Calculated properties

At the DFT (r2SCAN) level, Mo4WAl [C2/m, No. 12] (+2% biaxial strain parallel to (001)) shows a first-shell Mo bond distance (max.) of 3.265 Å and a (001) out-of-plane strain of -1.632 %. According to DFT (r2SCAN), MoAs2 [C2/m] (-1% biaxial strain in the (010) plane) has a first-shell Mo bond distance (max.) of 3.351 Å and a (010) out-of-plane strain of 0.727 %. At the r2SCAN+rVV10 level, Mo3WO12 [Cm] (+2% biaxial strain in the (001) plane) shows a first-shell Mo bond distance (max.) of 2.223 Å and a (001) out-of-plane strain of -2.547 %. According to r2SCAN+rVV10, HfMoSn2Se8 [C2/m, No. 12] (-2.25% biaxial strain parallel to (010)) has a first-shell Mo bond distance (max.) of 2.593 Å and a (010) out-of-plane strain of 1.141 %. At the DFT (r2SCAN) level, MnP-type MoAs [Pnma] (+2% biaxial strain in the (001) plane) shows a first-shell Mo bond distance (max.) of 2.686 Å and a (001) out-of-plane strain of -1.730 %. At the r2SCAN+rVV10 level, MgTeMoO6 [P21212, No. 18] (+1% biaxial strain parallel to (001)) shows a first-shell Mo bond distance (max.) of 1.866 Å and a (001) out-of-plane strain of -0.598 %. At the DFT (r2SCAN) level, W5Mo7 [P2/m, No. 10] (+1% biaxial strain parallel to (001)) shows a first-shell Mo bond distance (max.) of 2.768 Å and a (001) out-of-plane strain of -0.834 %. At the DFT (r2SCAN) level, MoPt2 [Immm, No. 71] (+2% biaxial strain parallel to (010)) shows a first-shell Mo bond distance (max.) of 2.861 Å and a (010) out-of-plane strain of -2.033 %. At the DFT (PBEsol) level, BaSe2Mo2O11 [Cmc21, No. 36] (+1.5% biaxial strain parallel to (010)) shows a first-shell Mo bond distance (max.) of 2.211 Å and a (010) out-of-plane strain of -1.875 %. At the DFT (r2SCAN) level, MoRh2Pt [Pmm2, No. 25] (+2.25% uniaxial strain parallel to [010]) shows a first-shell Mo bond distance (max.) of 2.767 Å and a mean lateral strain ε_lat of -0.661 %.